When Pt5Ir (space group C2/m) (pressure: 4 GPa) is calculated with GGA-PBEsol, the density of states within about 0.2 eV of the Fermi energy is 1.528 states/eV per atom.
We ran GGA-PBEsol on SnCd4Te5 (space group Imm2) and found that its mean atomic volume is 36 Å³ per atom.
When Ga4TeSe3 (space group Cm) (+1.6% uniaxial strain along [010]) is calculated with HSE06+D3(BJ), the theoretical band gap is 1.4 eV.
We ran GGA-PBEsol on Cd2MgTe3 (space group Imm2) and found that its heat of formation is -0.5 eV/atom.
When AlCdCuTe3 (space group Cm) is calculated with r²SCAN, the bulk modulus is 49 GPa.
We ran rev-vdW-DF2 on Mo4Te7Se (space group Cm) (under biaxial strain of -3.6% in the (100) plane) and found that its mean atomic volume is 23 Å³ per atom.
When Al4GaP4As (space group R3m) is calculated with HSE, the theoretical smallest valence-to-conduction band gap at the same k-point is 2.749 eV.
When Pd2Co5Fe3 (space group P3m1) is calculated with mTASK, the net magnetization is 1.9 μB per atom.
When RaSr2Hg6As6 (space group P-31m) (on the lattice of RaSr2Cd6As6) is calculated with SCAN, the density of states within about 0.4 eV of the Fermi energy is 0.086 states/eV per atom.
We ran PET-OMat-S (machine-learned potential) on Cr3PtAu4 (space group P2/m) and found that its heat of formation is 0.1 eV/atom.
We ran TM on GaNb4Te8 (space group F-43m) and found that its mean atomic volume is 26 Å³ per atom.
When MnNbCo4 (space group F-43m) is calculated with r²SCAN, the density of states within about 0.2 eV of the Fermi energy is 0.875 states/eV per atom, the spin polarization ratio near the Fermi energy is -42.86 % and the highest spin magnetic moment among all atomic sites is 3.639 Bohr magnetons.
When In5Pd (space group P4/mmm) (uniaxially strained by +0.75% along [110]) is calculated with DFT-LDA, the density of states within about 0.2 eV of the Fermi energy is 0.365 states/eV per atom, the strain energy is 0.205 meV per atom and the uniaxial stress (+ tensile, − compressive) is 0.341 GPa.
When TiSnBa2O6 (space group P4/mmm) (input structure in space group P4/mmm) is calculated with SCAN, the heat of formation is -3.0 eV/atom.
We ran N12 on ZnNi3Y2Ge4 (space group P-4m2) (pressure: 4 GPa) and found that its density of states within about 0.2 eV of the Fermi energy is 0.363 states/eV per atom.
We ran rMS-RPBEl on Ga2ZnCuRh4 (space group P4/mmm) and found that its density of states within about 0.2 eV of the Fermi energy is 0.581 states/eV per atom.
We ran HSE on BiLaMg2O6 (space group R3) (R3 ordering, 62% unlike pairs) and found that its mean atomic volume is 13 Å³ per atom.
When MgSe2 (space group Pa-3) (at the lattice parameters of MgTe2) is calculated with GGA-PBEsol (remark: without LO-TO splitting), the highest phonon wavenumber at q = 0 (without LO–TO splitting) is 242 cm-1.
We ran revTPSS on Ga5NSb4 (space group Imm2) (remark: doubtful: it includes the strain energy of another functional's geometry) and found that its heat of formation is 0.0 eV/atom.
When MnLaNP (space group P4/nmm) (AFM, alternating (001) planes) is calculated with TM (remark: doubtful: it includes the strain energy of another functional's geometry), the energy difference ΔE with respect to the ferromagnetically initialised state is 7.28 meV per Mn atom.
We ran r²SCAN on Pd7V (space group Fm-3m) and found that its density of states within about 0.2 eV of the Fermi energy is 1.253 states/eV per atom, its spin polarization ratio near the Fermi energy is 43.62 %, its Hill-averaged shear modulus GH is 62.33 GPa, its isotropic Young's modulus in the Voigt–Reuss–Hill (VRH) scheme is 167.7 GPa, its elastic tensor component C11 is 227.8 GPa and its elastic tensor component C12 is 156.4 GPa.
When NiTiGe half-Heusler (uniaxially strained by +2.4% along [111], zero transverse strain) is calculated with SCAN, the electron effective mass is 0.88 m_e.
When RbTe (space group Pbam) (uniaxially strained by +0.8% along [100]) is calculated with r²SCAN, the direction-averaged hole mass mh (harmonic mean) is 0.654 m_e, the strain energy is 0.135 meV per atom and the uniaxial stress (+ tensile, − compressive) is 0.132 GPa.
We ran r²SCAN on CoFeVTi (space group F-43m) (under biaxial strain of -0.8% in the (001) plane) and found that its mean atomic volume is 12 Å³ per atom.
We ran r2SCAN+D3(BJ) on C10H6B2F4N4 (space group C2/m) (at 4 GPa) (remark: doubtful) and found that its direction-averaged hole mass mh (harmonic mean) is 4.174 m_e.
When Ga2Au2LaMg2 (space group R-3m) is calculated with SCAN+rVV10, the mean atomic volume is 21 Å³ per atom.
We ran SevenNet-l3i5 (machine-learned potential) on AgPt6Zr (space group Amm2) and found that its heat of formation is -0.5 eV/atom.
We ran r²SCAN on CrMo2W2N5 (space group P-6m2) (P3m1 ordering, 18% unlike pairs) and found that its density of states within about 0.4 eV of the Fermi energy is 0.640 states/eV per atom and its configurational energy relative to the ordered P3m1 structure containing 9% unlike pairs is 9.427 meV per atom.
When In8P3Sb5 (space group Cm) (Cm ordering, 29% unlike pairs) is calculated with vdW-DF-C09 (remark: doubtful: it includes the strain energy of another functional's geometry), the configurational energy relative to the ordered Cm structure containing 54% unlike pairs is 7.896 meV per atom.
We ran r²SCAN on Ga2AlBP3Sb (space group P3m1) (+1.5% biaxial strain in the (0001) plane, other dimensions held) and found that its average nearest-neighbor distance is 2.339 Å, its min. Sb–1NN distance is 2.309 Å and its maximum first-shell Sb–neighbour separation r_max is 2.528 Å.
We ran PBE0-1/3 on Ir5Ta4P5 (space group I-4) (pressure: 2 GPa) and found that its theoretical smallest valence-to-conduction band gap at the same k-point is 2.943 eV.
When MgMo3 (space group Pm-3n) is calculated with HSE, the bulk modulus is 210 GPa.